First-principles data

Formula  Symmetry  System  Theory  Remark  Result  experiment
(100)-oriented tetragonal Nb2TaAs surface  I-4  10.3 Å slab  PBEsol  -  electronic DOS in a window of about ±0.2 eV centered on the Fermi energy 0.817 states/eV per atom  -
(11-20)-oriented rhombohedral ScKS2 surface  R-3m  9.5 Å slab  LDA  doubtful: it includes the strain energy of another functional's geometry  E_surf 0.80 J m-2  -
Hf2Rh2Au  P4/mbm  (100) surface, 7.4 Å film  HLE17  doubtful  electronic DOS in a window of about ±0.2 eV centered on the Fermi energy 0.686 states/eV per atom  -
(010)-oriented monoclinic GaInNAs surface  Cm  9.2 Å slab  HSE12s  -  calculated minimum vertical band gap 0.321 eV  -
tetragonal Ti2GeO6  P4_2/mnm  Bi on the Ti site, 1 in every 8 substituted  PBEsol  -  substitutional energy 7.31 eV  -
TaV2Fe3  P4/mmm  (101) surface, 10.7 Å film  r2SCAN+rVV10  -  electron work function 3.99 eV  -
(010)-oriented orthorhombic Zn5RhY6 surface  Cmmm  14.8 Å slab  MACE-MPA-0 (machine-learned potential)  -  E_surf 0.98 J m-2  -
Sc2In2AlN5  R-3m  neutral In vacancy, 40-atom cell  r2SCANh  doubtful: the moment doesn't fit the electron count, so bands are partly filled on this k-mesh  calculated largest spacing between adjacent energy levels near the Fermi level 1.459 eV; calculated E_LUMO − E_HOMO 0.000 eV; net spin magnetisation per cell 2.248 μB; highest spin magnetic moment among all atomic sites 0.416 μB  -
(001)-oriented rock-salt gadolinium monobismuthide surface  -  12.6 Å slab  HSE06  -  net spin moment 3.51 μB/atom  -
Ag2CuAl  P2/m  neutral Al vacancy, 32-atom cell  HSE06  -  electronic DOS in a window of about ±0.4 eV centered on the Fermi energy 0.238 states/eV per atom  -
tetragonal Pb2AlZr5  I4/mcm  -  r2SCAN  -  atomic volume 22.3 A^3/atom  -
Ni2AuZn  Pmmn  (100) surface, 4.2 Å film  PBEsol  -  E_surf 1.58 J m-2  -
(100)-oriented orthorhombic ZnCd2S3 surface  Pmn2_1  8.0 Å slab  PBEsol  -  calculated bandgap energy 1.87 eV  -
triclinic Zn2Cd5STe6  P1  neutral missing Cd atom (site 4 of 5), supercell size: 28 atoms, reference: pure elements  HSE06  doubtful: it includes the strain energy of another functional's geometry  formation enthalpy 3.34 eV  -
tetragonal AlZn2Nb  P4/mmm  neutral N interstitial, periodic cell with 32 atoms  OFR2  -  electronic DOS in a window of about ±0.4 eV centered on the Fermi energy 0.291 states/eV per atom  -
orthorhombic Pt2KCsO4  Amm2  -  MACE-MPA-0 (machine-learned potential)  doubtful: it relaxed to a cell whose proportions differ from the given one's by over 8%  incompressibility 35 GPa  -
durangite (AlNaAsO4F)  -  -  N12-SX  -  calculated bandgap energy 6.23 eV  -
tetragonal PtIr9W2  P4/mmm  neutral missing Ir atom (site 3 of 4), periodic cell with 48 atoms  HSE06  -  electronic DOS in a window of about ±0.4 eV centered on the Fermi energy 0.483 states/eV per atom  -
SrAuZn3  I4mm  (100) surface, 4.3 Å film  vdW-DF3-opt1  doubtful  electronic DOS in a window of about ±0.2 eV centered on the Fermi energy 0.412 states/eV per atom  -
Ca2CdAg  P4/mmm  -  r2SCAN+SOC  -  electronic DOS in a window of about ±0.4 eV centered on the Fermi energy 0.672 states/eV per atom  -
(110)-oriented tetragonal RuCr3 surface  P4/mmm  8.0 Å slab  TM  doubtful  calculated bandgap energy 0.00 eV  bulk RuCr3 (Cr3Si type, Pm-3n): band gap 0 eV (a metal, no gap)
(001)-oriented monoclinic Al7Ag4 surface  C2/m  19.7 Å slab  BEEF-vdW  -  electron work function 4.47 eV  -
monoclinic iron(III) titanate  C2/c  Zr on the Ti site, 1 in every 4 substituted  r2SCAN  -  substitutional energy -0.70 eV  -
Hf2Ni2AlSb  I-42d  -  HISS+SOC  -  calculated minimum vertical band gap 0.534 eV; directionally averaged hole effective mass (harmonic mean) 0.556 m0  -